Calculated properties

Within MACE-MPA-0 (machine-learned potential), orthorhombic B2BeMg2O6 (Pnn2) (remark: doubtful: the cell and its end members may not have kept one structure) is found to have a Mg3B2O6–Be3B2O6 mixing energy (Pnnm endmembers as reference) of 67.29 meV/atom. a face-centered cubic Co(110) slab (7.5 Å film) was studied in r2SCAN+rVV10, where its mean density of states in a window of roughly ±0.2 eV centred on EF equals 0.918 states/eV per atom, its spin polarisation in the vicinity of the Fermi level equals -66.06 % and its max. atomic spin moment ms equals 2.070 μB. Within WC, CuAu-ordered AlAs2Ga (remark: doubtful: it includes the strain energy of another functional's geometry) is found to have an AlAs–GaAs mixing energy (F-43m endmembers as reference) of 4.230 meV/atom. Measurements on bulk HfO2 (phase not stated) find a band gap of 5.6 eV. a rutile HfO2(110) slab (6.8 Å film) was studied in LDA, where its calculated band gap equals 3.90 eV. orthorhombic AlBiInSb (Pmm2) was studied in r2SCAN+rVV10 (remark: doubtful: it includes the strain energy of another functional's geometry), where its In2SbBi–Al2SbBi mixing energy (P4mm endmembers as reference) equals 68.15 meV/atom. A two-dimensional structure of rhombohedral NbSSe (R3m) (4 layers) was studied in PBE+D2, where its mean density of states in a window of roughly ±0.2 eV centred on EF equals 0.887 states/eV per atom. Within LDA, a neutral Si vacancy (site 3 of 4) in Ge3Si7 (C2) (30-atom cell, Ge-rich) (remark: doubtful: it includes the strain energy of another functional's geometry) is found to have a defect formation energy of 3.63 eV. A two-dimensional structure of Bi4S5Te was studied in PBE, where its mean nearest-neighbour distance equals 2.821 angstrom, its thickness t measured between outermost atomic centres equals 7.042 angstrom, its unit-cell parameter a equals 4.122 angstrom, its lattice constant b equals 7.131 angstrom, its mean bond length at the Te site for 3-fold coordination equals 3.169 angstrom and its mean bond length at the S site for 3-fold coordination equals 2.817 angstrom.